Calculations on bismuth antimonide (Bi2Sb) (C2/m) (uniaxial strain ε = -1% along [001]) with rev-vdW-DF2 (remark: doubtful) yield a density of states within about 0.2 eV of the Fermi energy of 0.095 states/eV per atom.
With rSCAN, we obtain for zirconium tungsten molybdenum nitride (ZrWMo2N4) (P2/m) (under 4.5 GPa pressure) a density of states within about 0.2 eV of the Fermi energy of 0.440 states/eV per atom.
Calculations on lanthanum hydride (LaH3) (Fm-3m) (uniaxial strain ε = +1% along [110]) with revPBE (remark: doubtful) yield a density of states within about 0.2 eV of the Fermi energy of 0.020 states/eV per atom.
With DFT-PBEsol, we obtain for WC-type MoN (P-6m2) a density of states within about 0.2 eV of the Fermi energy of 0.529 states/eV per atom, an average electron speed at the Fermi level of 6.440 10⁵ m/s and a ΔE relative to P63mc of 100.8 meV atom⁻¹.